First-principles data

Q: What does r²SCAN+rVV10 give for C<sub>17</sub>H<sub>15</sub>NS (space group P2<sub>1</sub>)?
A: The energy separation ΔE to the next valence band is 0.03 eV.